DFT results

Gd-doped antipolar orthorhombic Pbca HfO2 with 6.25% Gd on the cation sites and 1.56% charge-compensating O vacancies on the O sites (polar-phase (001) in-plane lattice, ε∥ = -2%, this phase in its lowest-energy epitaxial orientation, single quasirandom Hf30Gd2O63 supercell) was studied in LDA (remark: not checked against measurements), where its shortest edge of the pseudocubic cell equals 4.896 Å, its middle edge of the pseudocubic cell equals 5.095 Å and its longest edge of the pseudocubic cell equals 5.208 Å.
Within RPBE on r2SCAN geometries, interstitial Si in amorphous Ta2N (largest interstitial voids as initial sites, relaxed, arithmetic mean over sites) (remark: the same calculation in r2SCAN missed its lab check; a learned potential made the glass; the glass settled further at some sites; an estimate, as the glass settled further at some sites; single hops understate the barrier to diffusion) is found to have a solution energy at the easiest hop's saddle (against bulk Si) of 1.70 eV.
interstitial Ni in amorphous MgSiO3 (in the 0 charge state, mean over the most stable site of each cell) was studied in r²SCAN (remark: a learned potential made the glass), where its Bader charge of Ni equals -0.06 e and its net spin moment equals 0.0 μB.
Within RPBE//rev-vdW-DF2, the reaction Ru(chd)(CO)* → Ru(chd)* + CO* on Ru/Si-terminated CsCl-type RuSi(110) precovered with 14.4 Si per nm² (0.97 nm² cell, chd: 1,3-cyclohexadiene) (remark: the surface itself rearranges; the saddle has no imaginary mode on a rigid slab) is found to have an activation barrier from the adsorbed reactant of 1.39 eV.
Within PBEsol ΔSCF on r2SCAN+rVV10 geometries, a Cl atom (in ClOW; bonded to W, and to W of the surface) of reacted WOCl4 (split into ClOW (on W) and 3 × Cl (on W)) on clean (110) surface of tungsten (θ = 0.88 nm⁻²) (remark: not checked against measurements; other products may be lower) is found to have a core-level Cl 2p3/2 binding-energy shift (relative to Cl bonded to W in gaseous WOCl4, after adding the adsorbate-free surface's work function) of -2.04 eV.
Within TASK on r2SCAN geometries, In2O3 (Ia-3) with Pb on 3.12% of the In sites (9.5×10²⁰ cm⁻³) (periodic array of neutral dopants, site beside 6 O, at the undoped r2SCAN lattice, site symmetry 2, no spin-orbit coupling) (remark: not checked against measurements; another form is close in energy, and other methods may prefer it; its carriers are neither clearly free nor bound) is found to have a shift of the valence band edge on doping (aligned at the host's cores) of -0.008 eV, a spectral weight kept by the valence band edge of 99 %, a share of the valence band edge on Pb of 0.4 % and a spin splitting of the valence band edge (minority minus majority) of 0.024 eV.
Within r²SCAN, cadmium diffusion via vacancies in HfN (hafnium(III) nitride) (Fm-3m) (substitutional on the Hf site, paired with V_Hf) (remark: not checked against measurements; activation energies built on it missed their lab check) is found to have a migration barrier (in all three dimensions) of 4.34 eV and a top of the highest hop in which the guest moves (above the lowest guest-vacancy pair) of 1.27 eV.
The reaction N2H4(g) → NH2* + NH2* (dissociative adsorption; NH2 goes to the In rest atom and NH2 to the In adatom) at an adatom and the nearest rest atom (bare In and bare In) on clean InN(0001) surface with indium adatoms in a (2×2) arrangement (1.30 nm² supercell) was studied in transition-state theory on r2SCAN+rVV10 (remark: this method missed its lab check on barriers; a structure isn't fully relaxed), where its log10 of the rate constant of crossing the barrier in s⁻¹ (from the adsorbed state, 400 °C) equals 6.4, its log10 of the rate constant of crossing the barrier in s⁻¹ (from the adsorbed state, 550 °C) equals 7.8 and its log10 of the rate constant of crossing the barrier in s⁻¹ (from the adsorbed state, 700 °C) equals 8.8.
a Si vacancy near the interface of Si3N4 on Si(111) (3.7 Å into the Si from interface 1, at a site bonded to 4 Si) was studied in HSE06 (remark: one site in one model; the defect moves or rebonds away from this site), where its net spin moment (charge state +1) equals 1 μB, its shortest distance across the vacancy, Si-Si (charge state +1) equals 3.17 Å and its largest Hirshfeld spin of one atom, on Si (charge state +1) equals 0.48 μB.
Within PBEsol ΔSCF on r2SCAN+rVV10 geometries, a C atom (in C9H15Pt; bonded to 3 H and Pt; 5.1 Å above the adsorbate-free surface's top heavy atom) of the adsorbed product of the step Pt(MeCp)Me3 → C9H15Pt* + H* (Pt(MeCp)Me3 dissociates at a C-H bond of the ring's methyl) on Pt(111), with a quarter layer of O in fcc hollows (2×2) (coverage 0.94 per nm²) (remark: not checked against measurements; the program warned about the relaxation's electronic state; the product may have lower forms; a charge-transfer final state, so the main line may lie higher) is found to have a core-level C 1s binding-energy shift (relative to C bonded to 3 H and Pt in gaseous Pt(MeCp)Me3, after adding the adsorbate-free surface's work function) of 0.34 eV.
Within RPBE//rev-vdW-DF2, 5 Ti(CH3)Cl3 (g) + 21 SiH3Cl (g) → Ti5Si3 (s) + 18 SiH2Cl2 (g) + 11 H2 (g) + 5 CH4 (g) (remark: this method missed its lab check, putting depositions too far uphill) is found to have an electronic reaction energy of -3.24 eV, a reaction free energy with each gas at 1 bar (200 °C) of -6.14 eV, a reaction free energy with each gas at 1 bar (300 °C) of -6.79 eV and a reaction free energy with each gas at 1 bar (400 °C) of -7.43 eV.
Al(N(CH3)2)2 adsorbed on Al/Cu-terminated η2-CuAl(001) (axes b < c < a) was studied in RPBE//rev-vdW-DF2 (remark: the same calculation in rev-vdW-DF2 missed its lab check), where its formation energy (against Al(s), CH4(g), NH3(g) and H2(g)) equals 3.20 eV.
cleavage of AlI3* into AlI2* and I* on IrAl(110) with Al/Ir termination and 4.9 preadsorbed I per nm² (supercell area of 1.02 nm²) was studied in harmonic transition-state theory on optB88-vdW//rev-vdW-DF2 (remark: the same calculation in rev-vdW-DF2 missed its lab check on clean surfaces' barriers; may be too fast, as any rise to the separated fragments isn't counted), where its log10 of the forward rate constant in s⁻¹ (200 °C) equals 7.5, its log10 of the forward rate constant in s⁻¹ (300 °C) equals 8.4 and its log10 of the forward rate constant in s⁻¹ (400 °C) equals 9.0.
An ordered monolayer of the silanetriol C12H28O3Si (O-H* + R-Si(OH)3 → O-Si(OH)2R* + H2O, R = dodecyl) on hydroxylated monoclinic HfO2(001), with 7.6 bridging OH per nm² (3.79 molecules per nm², 1 per cell) was studied in rev-vdW-DF2 (remark: not checked against measurements; the silanes aren't cross-linked), where its reaction energy per molecule (from the uncoated surface and the gas, negative if favourable) equals -2.05 eV and its reaction energy per area (from the uncoated surface and the gas, negative if favourable) equals -7.8 eV/nm².
Within RPBE on rescaled rev-vdW-DF2 geometries, Zn in place of one N atom in the top plane of the TiN(100) surface (Zn relaxes off the site) (remark: the same calculation in rev-vdW-DF2 missed its lab check on pure metals; run without spin, though it may be magnetic) is found to have a substitution energy (Zn taken from solid Zn, N returned to gaseous NH3 minus 3/2 H2) of 1.98 eV and a segregation energy (from the like site 4.3 Å deep, negative if this site is favored) of -3.80 eV.
A Zn atom (in HOZn; bonded to O, and to 2 O of the surface) of the adsorbed product of the step O-ZnEt* + OH → O-Zn(OH)* + Et (earlier: ZnEt2 binds at O-H and loses Et as C2H6) on hydroxyl-terminated wurtzite ZnO(0001) with bridging OH at a surface density of 5.6 nm⁻² (θ = 0.92 nm⁻²) was studied in HSE06 ΔSCF on r2SCAN+rVV10 geometries (remark: its lab check passed, but had no case like this; the slab has an unscreened polarization field; the slab's own field lowers the top's lines by roughly 0.2 eV against the substrate's; the product may have lower forms), where its core-level Zn 2p3/2 binding-energy shift (relative to the substrate's own line) equals 1.10 eV.